SrBi2Te4 (Pnma) by DFT (r2SCAN) -> bulk modulus 37 GPa
Cr3CN (Cmcm), (011) surface by DFT (r2SCAN) -> work function 3.8 eV
Au8(AsO4)7(PO4) (C2) by DFT (r2SCAN) -> formation enthalpy -0.9 eV per atom
La2TiO5 (Pnma) by r²SCAN, of the electrons alone, at long wavelengths -> refractive index 2.059, birefringence Δn 0.058
tetragonal Mn2Fe5Al (P4/mmm, No. 123) by DFT (r2SCAN) -> calculated density 7.09 g/cm³, formation energy with respect to competing phases 77 meV atom⁻¹, cohesive energy of the solid 4.20 eV per atom, DOS at E_F 0.45 per eV per atom
SrMg2Rh (Cmcm) by DFT (r2SCAN) -> calculated density 4.06 g/cm³, formation energy with respect to competing phases -3 meV atom⁻¹, cohesive energy of the solid 2.99 eV per atom, DOS at E_F 0.48 per eV per atom
monoclinic RbAgHfTe3 (P2_1/m, No. 11) by DFT (r2SCAN) -> bulk modulus 23 GPa
tetragonal Sr5La6Nb4O24 (I4_1/a, No. 88) by hybrid DFT (HSE06) -> formation enthalpy -3.2 eV per atom
B2 MnNi (Pm-3m, No. 221), (110)-oriented surface by DFT (r2SCAN) -> ΔE_ads of undissociated CH4 at the r²SCAN level -0.06 eV
hexagonal Gd2Sn (P6_3/mmc, No. 194) by DFT (r2SCAN) -> atomic volume 28 Å3/atom
triclinic Fe2B2O5 (P-1, No. 2), (10-1)-oriented surface by r²SCAN+U -> surface energy 0.6 J m⁻²
tetragonal Co3Pd2 (I4/mmm, No. 139) by DFT (r2SCAN) -> shear modulus of elasticity 49 GPa, modulus of elasticity 134 GPa
Ag3SbSe2S2 (C2) by an estimate of the branch point (r²SCAN+rVV10) (remark: by a rule for s and p bands) -> charge neutrality level above the VBM 0.65 eV
trigonal Mo2AlGe3 (P3_212, No. 153), (10-12)-oriented surface by DFT (r2SCAN) -> surface energy 1.9 J m⁻²
rhombohedral Sb2SiTe4 (R-3m, No. 166) by rev-vdW-DF2 -> net magnetization 0.0 μB per atom
tetragonal Fe2GeSi (P4/mmm, No. 123), (102)-oriented surface, spin-restricted by DFT (r2SCAN) -> surface energy 1.4 J m⁻²